First-principles data

crystal	space group	system	theory	remark	result
GaN (gallium nitride)	No. 186	periodically ordered alloy containing 1 B_Ga per 8 Ga lattice sites, wurtzite-type, uncharged Ga7BN8 cell in space group P3m1, [0001] tensile loading with all other stresses relaxed to zero	DFT (r2SCAN)	-	ε_trans (⊥ load, ⊥ [2-1-10]) at ε_axial = +1% -0.2 %; ε_trans (⊥ load, ⊥ [2-1-10]) at ε_axial = +2.5% -0.4 %; ε_trans (⊥ load, ⊥ [2-1-10]) at ε_axial = +5% -0.8 %; ε_trans (⊥ load, ⊥ [2-1-10]) at ε_axial = +6.2% -1.0 %; ε_trans (⊥ load, ⊥ [2-1-10]) at ε_axial = +7.5% -1.1 %; ε_trans (⊥ load, ⊥ [2-1-10]) at ε_axial = +8.1% -1.2 %
Ni3Si	Pm-3m	L12 structure, in tension along [100], other stresses relaxed	DFT (r2SCAN)	run without spin, though a magnetic state lies lower at the highest stress; past the first instability in r2SCAN	lateral strain in the [010] direction at 35% elongation -5.6 %
AlTi2N	No. 194	MAX phase, uniaxial tension along [10-10], all other stress components relaxed	DFT (r2SCAN)	-	lateral strain in the [-12-10] direction at 15% elongation -1.5 %; lateral strain in the [-12-10] direction at 17.5% elongation -1.8 %; lateral strain in the [-12-10] direction at 20% elongation -2.0 %; lateral strain in the [-12-10] direction at 22.5% elongation -2.3 %; lateral strain in the [-12-10] direction at 25% elongation -2.5 %; lateral strain in the [-12-10] direction at 27.5% elongation -2.7 %
Mo3Si	Pm-3n	Cr3Si-type structure, in tension along [100], other stresses relaxed	DFT (r2SCAN)	-	lateral strain in the [010] direction at 1% elongation -0.2 %; lateral strain in the [010] direction at 2.5% elongation -0.6 %; lateral strain in the [010] direction at 5% elongation -1.1 %; lateral strain in the [010] direction at 7.5% elongation -1.5 %; lateral strain in the [010] direction at 10% elongation -2.0 %; lateral strain in the [010] direction at 12.5% elongation -2.4 %
SrF2	Fm-3m	fluorite-type structure, in tension along [100], other stresses relaxed	DFT (r2SCAN)	-	ε_trans (⊥ load, ⊥ [010]) at ε_axial = +1% -0.3 %; ε_trans (⊥ load, ⊥ [010]) at ε_axial = +2.5% -0.7 %; ε_trans (⊥ load, ⊥ [010]) at ε_axial = +5% -1.3 %; ε_trans (⊥ load, ⊥ [010]) at ε_axial = +7.5% -1.9 %; ε_trans (⊥ load, ⊥ [010]) at ε_axial = +10% -2.4 %; ε_trans (⊥ load, ⊥ [010]) at ε_axial = +12.5% -2.8 %
W (tungsten)	No. 229	periodically ordered alloy containing 1 P_W per 16 W lattice sites, charge-neutral W15P cell with Pm-3m symmetry, uniaxial tensile loading along [100], all other stress components relaxed to zero	DFT (r2SCAN)	-	ε_trans (⊥ load, ⊥ [010]) at ε_axial = +13.9% -4.4 %; ε_trans (⊥ load, ⊥ [010]) at ε_axial = +15% -4.8 %; ε_trans (⊥ load, ⊥ [010]) at ε_axial = +16.2% -5.4 %; ε_trans (⊥ load, ⊥ [010]) at ε_axial = +17.5% -5.9 %
Mo	Im-3m	ordered alloy with Te on 1 of 16 Mo sites, neutral Mo15Te cell of symmetry Pm-3m, in tension along [100], other stresses relaxed	DFT (r2SCAN)	-	ε_trans (⊥ load, ⊥ [010]) at ε_axial = +1% -0.3 %; ε_trans (⊥ load, ⊥ [010]) at ε_axial = +2.5% -0.7 %; ε_trans (⊥ load, ⊥ [010]) at ε_axial = +5% -1.4 %; ε_trans (⊥ load, ⊥ [010]) at ε_axial = +7.5% -2.1 %; ε_trans (⊥ load, ⊥ [010]) at ε_axial = +10% -2.9 %; ε_trans (⊥ load, ⊥ [010]) at ε_axial = +12.5% -3.7 %
NbAl3 (niobium trialuminide)	No. 139	D0₂₂ type, tensile loading along [001] superimposed on 2 GPa hydrostatic tension held fixed, remaining stresses relaxed, stress and strain referred to the hydrostatically stretched state	DFT (r2SCAN)	-	ε_trans (⊥ load, ⊥ [100]) at ε_axial = +1% -0.1 %; ε_trans (⊥ load, ⊥ [100]) at ε_axial = +2.5% -0.3 %; ε_trans (⊥ load, ⊥ [100]) at ε_axial = +5% -0.5 %; ε_trans (⊥ load, ⊥ [100]) at ε_axial = +7.5% -0.7 %; ε_trans (⊥ load, ⊥ [100]) at ε_axial = +10% -0.8 %; ε_trans (⊥ load, ⊥ [100]) at ε_axial = +12.5% -0.9 %
TaN	P-62m	ε-phase structure, in tension along [10-10], other stresses relaxed	DFT (r2SCAN)	-	lateral strain in the [-12-10] direction at 1% elongation -0.3 %; lateral strain in the [-12-10] direction at 2.5% elongation -0.8 %; lateral strain in the [-12-10] direction at 5% elongation -1.7 %; lateral strain in the [-12-10] direction at 7.5% elongation -2.6 %; lateral strain in the [-12-10] direction at 10% elongation -3.4 %; lateral strain in the [-12-10] direction at 12.5% elongation -4.5 %
Rh (rhodium)	No. 225	tensile axis ∥ [211], all other σij = 0	DFT (r2SCAN)	run without spin, though a magnetic state lies lower at the highest stress	lateral strain in the [01-1] direction at 1% elongation -0.3 %; lateral strain in the [01-1] direction at 2.5% elongation -0.7 %; lateral strain in the [01-1] direction at 5% elongation -1.2 %; lateral strain in the [01-1] direction at 7.5% elongation -1.6 %
TiN (titanium nitride)	No. 225	ordered alloy with vanadium at a site fraction x = 1/8 on the titanium sublattice, neutral Ti7VN8 cell of symmetry Fm-3m, in tension along [100], other stresses relaxed	DFT (r2SCAN)	-	ε_trans (⊥ load, ⊥ [010]) at ε_axial = +1% -0.2 %; ε_trans (⊥ load, ⊥ [010]) at ε_axial = +2.5% -0.4 %; ε_trans (⊥ load, ⊥ [010]) at ε_axial = +5% -0.8 %; ε_trans (⊥ load, ⊥ [010]) at ε_axial = +7.5% -1.1 %; ε_trans (⊥ load, ⊥ [010]) at ε_axial = +10% -1.4 %; ε_trans (⊥ load, ⊥ [010]) at ε_axial = +12.5% -1.8 %
Ni2Si (dinickel silicide)	No. 62	isostructural with Co2Si, axes chosen so that b < a < c, pulled parallel to [100], only the axial stress nonzero	DFT (r2SCAN)	-	lateral strain in the [010] direction at 6.6% elongation -2.3 %; lateral strain in the [010] direction at 6.9% elongation -2.4 %; lateral strain in the [010] direction at 7.2% elongation -2.5 %; lateral strain in the [010] direction at 7.5% elongation -2.6 %; lateral strain in the [010] direction at 10% elongation -3.7 %